Calculated properties

Calculations on a Ga atom (bonded to 4 O at 1.85 to 1.89 Å) in amorphous-phase Ga2O3 (sample 5, generated by quenching, no defect introduced) with LAK on r2SCAN geometries (remark: such values missed their lab check; a learned potential made the glass; the sign means little, as η is near 1) yield a C_Q (e²qQ/h) of ⁷¹Ga of 17.3 MHz.
With HSE06 on r2SCAN+rVV10 geometries, we obtain for layered hexagonal (held flat) Al0.75Sc0.25N with Mg on 4.17% of the cation sites and Zr on 4.17% of the cation sites (stress-free, one quasi-random Al32Sc12Zr2Mg2N48 cell) (remark: not checked against measurements) a valence band top measured from that of the wurtzite phase, using anion alignment of 1.11 eV and a conduction band minimum relative to that of the wurtzite phase, anion-aligned of -0.19 eV.
Calculations on zirconium atoms randomly occupying tantalum lattice sites in elemental tantalum (Ta) [Im-3m, #229] (12.0 defects per 100 lattice sites) with DFT-PBEsol yield a root mean square deviation (RMSD) of atomic positions from the lattice sites of 0.07 Å and a maximum principal strain of any cell against the equal-volume ideal crystal, uncertainty up to 2 percentage points of 0.4 %.
Calculations on the Mg_{Al}-F_{O} associate in α-aluminum(III) oxide [R-3c, #167] (charge -1, spin 1/2, about C1 symmetry, nucleus: Al with 5 O at 1.83 to 2.00 Å, 2.69 Å from the atom with the most spin) with PBEsol on HSE06 geometries (remark: this charge is never the stable one) yield an e²qQ/h of ²⁷Al of -4.06 MHz and a spin-up minus spin-down electron count in the atom's Voronoi cell of 0.085 electrons.
Calculations on a freestanding (100) thin film (t = 0.72 nm) of ditantalum silicide (Ta2Si) [I4/mcm, #140] (7 atomic planes thick, silicon outermost on each side) with PBEsol on rescaled r2SCAN geometries (remark: not checked against measurements) yield a formation energy per atom relative to the bulk compound at 0 K (chemical potential of excess atoms taken from silicon in the diamond structure) of 0.627 eV atom⁻¹ and a 0 K surface excess energy per nominal area with a diamond-cubic silicon reservoir for off-stoichiometric atoms of 2.27 J/m^2.
Calculations on an N atom (in C2H6N; bonded to 2 C, and to Al of the surface) of reacted SiH(NMe2)3 (split into C4H13N2Si (on Al and N) and C2H6N (on Al)) on bare AlN(10-10) (coverage 1.08 per nm²) with r2SCAN ΔSCF on r2SCAN+rVV10 geometries (remark: not checked against measurements; other products may be lower) yield a N 1s XPS binding energy shift due to initial-state effects, relative to N attached to 2 C and Si in 3DMAS vapor of 0.12 eV.
With PBEsol on HSE06 geometries, we obtain for Tc on Ti's site in tetragonal SrTiO3 [I4/mcm] (charge 0, spin 3/2, about C1 symmetry, nucleus: Tc with 6 O at 1.97 to 2.00 Å, part of the defect and with the most spin) (remark: some of the distortion may be the host's own) a spin-up minus spin-down electron count in the atom's Voronoi cell of 1.830 electrons.
With HSE06 ΔSCF on r2SCAN+rVV10 geometries, we obtain for a surface O atom (bonded to 3 La, and to Hf of the adsorbate; 0.2 Å above the adsorbate-free surface's top heavy atom) beside intact adsorbed Hf(NMe2)4 on clean hexagonal La2O3(0001) (adsorbate coverage of 0.83 per nm²) (remark: its lab check passed, but had no case like this; a little less sure, as it converged slowly) an O 1s core-level binding energy (CLBE, from the surface's pre-adsorption vacuum level, aligned to one measured peak) of 533.81 eV.
Calculations on the band of the scissor of PH2 bonded to Ge (one mode per cell) at the reacting site after the step PH3(g) → PH2* + H* (at two bonded surface atoms (bare Ge and bare Ge)) on otherwise hydrogen-covered silicon (110) face (1.3 nm² surface cell) with DFT-PBEsol (remark: the product may have lower forms) yield a wave number (harmonic) of 1020 cm^-1.
With DD-RSH-CAM, we obtain for the point defect Ir_{Y} in YAG (yttrium aluminium garnet) (remark: spin-orbit coupling matters here, and is left out; less sure for a partly filled d or f shell; the host's gap may be too wide) a (+2/+1) double donor level above the valence band of 1.62 eV, a (+2/+1) double donor level below the conduction band of 6.46 eV, a (+1/0) donor level above the valence band of 3.68 eV, a (+1/0) donor level below the conduction band of 4.40 eV, a (0/−1) acceptor level above the valence band of 4.63 eV and a (0/−1) acceptor level below the conduction band of 3.44 eV.
With rev-vdW-DF2 with HSE06 band edges, we obtain for Ag on Mo's site in 2H-MoTe2 [P63/mmc] (with the pure elements as reservoirs) (remark: not checked against measurements) a ΔHf (EF = E_VBM + Eg/2) of 3.56 eV and a favored charge state for the Fermi level at the gap center of 0.00 e.
Calculations on the RuH2(PF3)4/SiH4 thermal ALD process for RuSi on Ru/Si-terminated RuSi(110) (CsCl structure) (doses: 10 Pa for 2 s then 100 Pa for 10 s, with 5 s purges) with a mean-field microkinetic model on rev-vdW-DF2 (worse than guessing on published processes) (remark: this model missed its lab check; growth from the precursor alone may be false; unlimited, CVD-like growth from an endless supply of gas, off the film's composition, with solid SiP favoured; not yet steady) yield a net growth per cycle (GPC) of Ru at 200 °C of 0.73 atoms/nm² and a net growth per cycle (GPC) of Si at 200 °C of 1.1 atoms/nm².
Calculations on a single aluminum vacancy near the interface of fully strained Al0.5Ga0.5N on (0001)-oriented GaN (interface 2: N-polar GaN(000-1) in contact with Al0.5Ga0.5N, site 1.0 Å into Al0.5Ga0.5N with 4 N neighbours) with DFT (r2SCAN) (remark: one site in one model; the defect moves or rebonds away from this site; not converged with the cell's size; the same calculation in HSE06 missed its lab check) yield a thermodynamic charge transition level ε(+3/0) referenced to the GaN valence band maximum of 0.01 eV.
Calculations on the reaction H(g) + H* → H2(g) (abstraction by a radical) at a surface Sn atom next to Ge on H-covered Ge(001)-2×1 (2.56 nm² cell) with HSE06-D3(BJ)//r2SCAN+rVV10 with a ωB97M-V cluster correction (remark: not checked against measurements) yield a ΔE_rxn from the separated reactants to the separated products of -1.75 eV, an energy of the adsorbed products relative to the separated reactants, before desorption of -1.77 eV and a product desorption energy of 0.02 eV.
Calculations on the Na_{i}-C_{Si} associate in α-quartz silicon(IV) oxide (most favourable atomic arrangement for each defect charge) with hybrid DFT (HSE06) (remark: not checked against measurements) yield a defect relaxation volume in charge state +1 at EF = E_VBM of -29.3 Å3, a relaxation volume at charge +1, Fermi level at the bottom of the conduction band of -12.5 Å3, a linear strain dependence of the formation energy under in-plane biaxial tension on (001), defect charge +1, Fermi level pinned at the valence band edge of 81 meV/%, a lowest slope of formation energy vs. tensile strain among defect orientations, uniaxial stress along [100], charge +1, Fermi level at the valence band maximum of 8 meV/% and a formation energy change per unit tensile strain under [100] uniaxial stress, highest value over orientations, q = +1, EF at the valence band maximum of 79 meV/%.
With DFT (r2SCAN), we obtain for Cl migration by the interstitial mechanism in V2AlC [P63/mmc] (at the highest saddle for diffusion in three dimensions, Cl next to 6 V, host C displaced off the lattice sites) a nearest Cl–V separation of 2.16 Å and a Cl–vacancy distance (vacancy on the nearest ideal C site) of 0.07 Å.